the AlCu<sub>2</sub>LaMg (100) surface (space group I-4m2, No. 119) (8.3-Å-thick slab) was studied in TM (remark: doubtful: it includes the strain energy of another functional's geometry), where its specific surface energy equals 1.31 J/m². Within GGA-PBEsol, the ScSeS (100) surface (space group P-1, No. 2) (7.4-Å-thick slab) is found to have a specific surface energy of 0.67 J/m². the NiTaSi (10-11) surface (space group R-3m, No. 166) (6.6-Å-thick slab) was studied in GGA-PBEsol, where its specific surface energy equals 2.44 J/m². the NiPt<sub>4</sub>Fe<sub>5</sub> (110) surface (space group Pmmm, No. 47) (8.6-Å-thick slab) was studied in EAM (force field), where its specific surface energy equals 2.32 J/m². the CuNiTa (11-20) surface (space group P-6m2, No. 187) (8.3-Å-thick slab) was studied in GGA-PBEsol, where its specific surface energy equals 2.68 J/m². the ZnIr<sub>3</sub> (100) surface (space group I4/mmm, No. 139) (3.8-Å-thick slab) was studied in PET-OMAD-S (machine-learned potential), where its specific surface energy equals 2.47 J/m². Within MACE-MPA-0 (machine-learned potential), the Zn<sub>2</sub>Cd<sub>3</sub>Se<sub>2</sub>Te<sub>3</sub> (11-20) surface (space group R3m, No. 160) (4.4-Å-thick slab) is found to have a specific surface energy of 0.17 J/m². the Ga<sub>2</sub>Nb<sub>2</sub>Ti (101) surface (space group P4/mbm, No. 127) (12.4-Å-thick slab) was studied in HSE (remark: doubtful: it includes the strain energy of another functional's geometry), where its specific surface energy equals 2.40 J/m². the Nb<sub>2</sub>Ti (100) surface (space group I4/mmm, No. 139) (11.4-Å-thick slab) was studied in r²SCAN, where its specific surface energy equals 2.08 J/m². The (110) surface of Pt3Au (space group P4/mmm) (7.9 Å film) was studied in r²SCAN, where its specific surface energy equals 1.77 J/m². Within GGA-PBEsol, the (100) surface of LaZnNiGe2 (space group I-4m2) (4.1 Å film) is found to have a specific surface energy of 1.31 J/m². the RbGeSbBr<sub>6</sub> (11-20) surface (space group P312, No. 149) (10.8-Å-thick slab) was studied in r²SCAN (remark: doubtful: it includes the strain energy of another functional's geometry), where its specific surface energy equals 0.11 J/m². the Cd<sub>6</sub>S<sub>2</sub>Se<sub>3</sub>Te (10-10) surface (space group P31m, No. 157) (6.4-Å-thick slab) was studied in Stillinger-Weber (force field), where its specific surface energy equals 0.81 J/m². the LiRbCl<sub>2</sub> (100) surface (space group Cmcm, No. 63) (6.1-Å-thick slab) was studied in HSEsol (remark: doubtful: it includes the strain energy of another functional's geometry), where its specific surface energy equals 0.27 J/m². Within r²SCAN+SOC, the Cu<sub>2</sub>BaSi (010) surface (space group Pmmn, No. 59) (13.1-Å-thick slab) (remark: doubtful: it includes the strain energy of another functional's geometry) is found to have a specific surface energy of 0.93 J/m². Within GGA-PBEsol, the TiCdNa<sub>2</sub>O<sub>4</sub> (100) surface (space group I-4, No. 82) (7.6-Å-thick slab) is found to have a specific surface energy of 0.92 J/m². the Pd<sub>5</sub>Ge (110) surface (space group C2/m, No. 12) (4.4-Å-thick slab) was studied in SOGGA (remark: doubtful: it includes the strain energy of another functional's geometry), where its specific surface energy equals 1.71 J/m². the AlFe<sub>2</sub>W (110) surface (space group P4/mmm, No. 123) (12.1-Å-thick slab) was studied in EAM (force field), where its specific surface energy equals 2.02 J/m². Within MEAM (force field), the Cu<sub>5</sub>Co<sub>3</sub> (11-20) surface (space group R-3m, No. 166) (3.7-Å-thick slab) is found to have a specific surface energy of 1.63 J/m². the In<sub>3</sub>Rh<sub>2</sub> (0001) surface (space group P-3m1, No. 164) (21.9-Å-thick slab) was studied in r²SCAN+SOC, where its specific surface energy equals 1.01 J/m². the YLaP<sub>2</sub> (11-20) surface (space group R-3m, No. 166) (10.2-Å-thick slab) was studied in MS-PBEl (remark: doubtful: it includes the strain energy of another functional's geometry), where its specific surface energy equals 1.32 J/m². Within PET-OMAD-S (machine-learned potential), the Zn<sub>4</sub>CdSe<sub>2</sub>Te<sub>3</sub> (010) surface (space group Cm, No. 8) (4.2-Å-thick slab) is found to have a specific surface energy of 0.27 J/m². Within PET-OMAD-S (machine-learned potential), the Al<sub>2</sub>BAs<sub>3</sub> (100) surface (space group Imm2, No. 44) (11.2-Å-thick slab) is found to have a specific surface energy of 0.71 J/m². Within GGA-PBEsol, the Zn<sub>3</sub>Sc<sub>4</sub>Si (10-10) surface (space group R-3m, No. 166) (6.7-Å-thick slab) is found to have a specific surface energy of 1.57 J/m². Within LDA, the SnCs<sub>2</sub>BrI<sub>3</sub> (100) surface (space group Immm, No. 71) (14.4-Å-thick slab) (remark: doubtful: it includes the strain energy of another functional's geometry) is found to have a specific surface energy of 0.10 J/m². the Ge<sub>3</sub>Se<sub>2</sub>Te (010) surface (space group P2<sub>1</sub>/m, No. 11) (8.1-Å-thick slab) was studied in r²SCAN (remark: doubtful: it includes the strain energy of another functional's geometry), where its specific surface energy equals 0.14 J/m². the Al<sub>3</sub>PtRu<sub>2</sub> (101) surface (space group P4/mmm, No. 123) (8.6-Å-thick slab) was studied in r²SCAN, where its specific surface energy equals 2.59 J/m². the Sn<sub>2</sub>Cu<sub>4</sub>Sr (101) surface (space group I4/mcm, No. 140) (11.2-Å-thick slab) was studied in r²SCAN, where its specific surface energy equals 0.95 J/m². the In<sub>6</sub>Cu<sub>3</sub>Co (11-20) surface (space group P3m1, No. 156) (4.5-Å-thick slab) was studied in MACE-MPA-0 (machine-learned potential), where its specific surface energy equals 0.59 J/m². The (10-10) surface of Zr6ZnSb2 (space group P-62m) (19.8 Å film) was studied in BEEF-vdW (remark: doubtful: it includes the strain energy of another functional's geometry), where its specific surface energy equals 1.64 J/m². the RuWV (100) surface (space group P4/nmm, No. 129) (6.1-Å-thick slab) was studied in r²SCAN, where its specific surface energy equals 3.29 J/m². The (11-20) surface of Hg2ZnTe3 (space group P3m1) (6.7 Å film) was studied in HSE (remark: doubtful: it includes the strain energy of another functional's geometry), where its specific surface energy equals 0.17 J/m².